compound, symmetry, system, functional, remark, result
B2 AlCo, Pm-3m, -, DFT (PBEsol), doubtful, density of states within about 0.4 eV of the Fermi level 0.488 states/eV per atom; highest zone-centre vibration of the computed cell 398.1 cm⁻¹
tetragonal ordered Ti4FeZn0.5Cd0.5, I4/mmm, -, hybrid DFT (HSE06), -, density of states within about 0.4 eV of the Fermi level 0.484 states/eV per atom
monoclinic GaAl2Zn6V3, C2/m, under 6 GPa pressure, AM05, -, density of states within about 0.4 eV of the Fermi level 0.394 states/eV per atom
tetragonal Zn4AgInLa6, I4/mmm, -, HSE12, -, density of states within about 0.4 eV of the Fermi level 0.749 states/eV per atom
tetragonal SnZnCo2, I4/mmm, -, hybrid DFT (HSE06), -, density of states within about 0.4 eV of the Fermi level 0.486 states/eV per atom; spin polarisation near the Fermi level -65.54 %; largest spin moment on one atom 1.780 μB
V5Ru3, Cmmm, -, DFT (PBEsol), -, density of states within about 0.4 eV of the Fermi level 0.940 states/eV per atom
monoclinic FeMn2CrZr2, C2/m, -, DFT-LDA, doubtful, density of states within about 0.4 eV of the Fermi level 1.148 states/eV per atom; spin polarisation near the Fermi level 4.04 %; largest spin moment on one atom 1.549 μB
δ-Al3Ni2, -, -, WC, -, density of states within about 0.4 eV of the Fermi level 0.283 states/eV per atom
TaV5, C2/m, -, DFT (PBEsol), -, density of states within about 0.4 eV of the Fermi level 1.569 states/eV per atom; highest zone-centre vibration of the computed cell 264.3 cm⁻¹
VAu5, Amm2, -, DFT (r2SCAN), doubtful: this method may have relaxed the cell to another structure than the given one, density of states within about 0.4 eV of the Fermi level 0.461 states/eV per atom; spin polarisation near the Fermi level 26.77 %; highest zone-centre vibration of the computed cell 187.7 cm⁻¹
monoclinic GaAl2Pd3O6, C2/m, -, hybrid DFT (HSE06), -, density of states within about 0.4 eV of the Fermi level 0.077 states/eV per atom; energy of mixing from PdGaO2 and PdAlO2 in the R-3m structure 4.489 meV/atom
monoclinic SnZrSe4, P2/m, -, SCAN+rVV10, -, density of states within about 0.4 eV of the Fermi level 0.245 states/eV per atom; energy of mixing from SnSe2 and ZrSe2 in the R-3m structure 57.77 meV/atom
BaSrAu2Sn, C2, -, rev-vdW-DF2, -, density of states within about 0.4 eV of the Fermi level 0.401 states/eV per atom
perovskite-type Rh3SmB, -, -, hybrid DFT (HSE06), -, density of states within about 0.4 eV of the Fermi level 0.934 states/eV per atom; spin polarisation near the Fermi level 90.04 %; largest spin moment on one atom 5.253 μB
Ag4In, I4/m, -, DFT-LDA, -, density of states within about 0.4 eV of the Fermi level 0.284 states/eV per atom
Ge4As7N, R3, -, DFT (PBEsol), -, density of states within about 0.4 eV of the Fermi level 0.378 states/eV per atom
Nb6PtAu, Pm-3, -, LAK, -, density of states within about 0.4 eV of the Fermi level 1.024 states/eV per atom
cubic Co2Nb, Fd-3m, -, DFT (r2SCAN), -, density of states within about 0.4 eV of the Fermi level 1.437 states/eV per atom
Sc4Ti4Si3Ge, I4mm, -, DFT (PBEsol), -, density of states within about 0.4 eV of the Fermi level 0.913 states/eV per atom; highest zone-centre vibration of the computed cell 338.6 cm⁻¹; energy of mixing from ScTiSi and ScTiGe in the P4/nmm structure -0.114 meV/atom
trigonal ReVP2, P-3m1, -, SOGGA, -, density of states within about 0.4 eV of the Fermi level 0.495 states/eV per atom
hexagonal Rh6AlSi4, P-6m2, -, DFT (PBEsol), -, density of states within about 0.4 eV of the Fermi level 0.392 states/eV per atom; shear modulus (Hill average) 75.31 GPa; Young's modulus (Hill average) 203.2 GPa; elastic constant C11 325.2 GPa; elastic constant C12 160.9 GPa; elastic constant C13 194.8 GPa
tetragonal Ag4O3, I41/amd, -, hybrid DFT (HSE06), -, density of states within about 0.4 eV of the Fermi level 0.312 states/eV per atom
tetragonal ordered Ba0.5Sr0.5CdSi0.75Ge0.25, I4mm, -, DFT-LDA, -, density of states within about 0.4 eV of the Fermi level 0.271 states/eV per atom
cubic CoCs2F6, Fm-3m, -, WC, -, density of states within about 0.4 eV of the Fermi level 0.484 states/eV per atom; spin polarisation near the Fermi level -92.55 %; largest spin moment on one atom 0.812 μB
tetragonal Zn3Pd2Sc, P4mm, -, DFT (PBEsol), -, density of states within about 0.4 eV of the Fermi level 0.439 states/eV per atom
monoclinic Ni6Ru3W2Mo, C2/m, -, DFT (r2SCAN), -, density of states within about 0.4 eV of the Fermi level 0.768 states/eV per atom; highest zone-centre vibration of the computed cell 256.0 cm⁻¹; energy of mixing from WRuNi2 and MoRuNi2 in the P4/mmm structure -0.894 meV/atom
orthorhombic V4CoTiHf2Ge4, Amm2, under 5 GPa pressure, hybrid DFT (HSE06), -, density of states within about 0.4 eV of the Fermi level 0.457 states/eV per atom
tetragonal Pt4Nb, I4/m, -, r²SCAN+SOC, -, density of states within about 0.4 eV of the Fermi level 0.900 states/eV per atom
CuMoO4-III, P-1, -, PBEsol+SOC, not the ground state, "density of states within about 0.4 eV of the Fermi level 0.238 states/eV per atom; largest spin moment on one atom 0.544 μB; largest orbital moment on one atom, in size 0.051 μB"
monoclinic PbSnCu4Te6, Cm, -, DFT (PBEsol), -, density of states within about 0.4 eV of the Fermi level 0.381 states/eV per atom
tetragonal GaY6Mg2Si3, I4mm, -, DFT (PBEsol), -, density of states within about 0.4 eV of the Fermi level 0.794 states/eV per atom; highest zone-centre vibration of the computed cell 237.7 cm⁻¹
TiVMoRuN2, C2, -, vdW-DF-C09, -, density of states within about 0.4 eV of the Fermi level 0.646 states/eV per atom